SrGaSi (Pmmm) was studied in optPBE-vdW, where its V/N equals 24.4 Å^3/atom.
Within PET-OMat-S (machine-learned potential), tetragonal HfNi6Ga (P4/mmm) is found to have a V/N of 12.1 Å^3/atom.
Within r2SCAN, Ti7InN2 (Fm-3m) is found to have a V/N of 14.5 Å^3/atom.
cubic CuSnBi (F-43m) (external pressure of 3 GPa) was studied in r2SCAN+SOC, where its V/N equals 23.5 Å^3/atom.